{"compound": "CuBiC2O6", "space_group": "R-3", "method": "PBE+U+D3", "remark": "doubtful", "electron effective mass m* [m0]": 1.61}
{"compound": "WMo3Se8", "space_group": "Imm2", "system": "+0.8% (010) biaxial strain", "method": "PBE+D3(BJ)", "remark": "doubtful", "electron effective mass m* [m0]": 0.55}
{"compound": "Ga6Al2P7As", "space_group": "P3m1", "method": "r²SCAN", "electron effective mass m* [m0]": 0.30}
{"compound": "TiSO5", "space_group": "Pnma", "system": "+4.5% shear strain between [100] and [001]", "method": "r2SCAN+D3(BJ)", "remark": "doubtful", "electron effective mass m* [m0]": 1.19}
{"compound": "K2BiNbO6", "space_group": "Fm-3m", "method": "GGA-PBEsol", "electron effective mass m* [m0]": 0.26}
{"compound": "Mo2Se3Te", "space_group": "P3m1", "system": "+1% uniaxial strain along [11-20]", "method": "PBE+D3(BJ)", "remark": "doubtful", "electron effective mass m* [m0]": 0.54}
{"compound": "BiAsN2F2", "space_group": "C2/c", "method": "PBE+D3", "remark": "doubtful: the k-points may have missed a band edge, or a crossing of bands", "electron effective mass m* [m0]": 0.78}
{"compound": "lanthanum scandate (LaScO3)", "space_group": "P-3m1", "system": "at the lattice parameters of LaYO3", "method": "GGA-PBEsol", "electron effective mass m* [m0]": 1.66}
{"compound": "Ge2PtS3Se3", "system": "sheet, on the lattice of Sn2PtS3Se3", "method": "GGA-PBE", "remark": "doubtful", "electron effective mass m* [m0]": 0.58}
{"compound": "B1 sodium iodide", "system": "-0.5% (111) biaxial strain", "method": "GGA-PBEsol", "electron effective mass m* [m0]": 0.26}
{"compound": "Cs2PbSe3", "space_group": "C2/m", "method": "WC", "remark": "doubtful", "electron effective mass m* [m0]": 0.27}
{"compound": "Hf2ZrGe3N8", "space_group": "P1", "method": "r2SCAN+D3(BJ)-ATM", "electron effective mass m* [m0]": 1.32}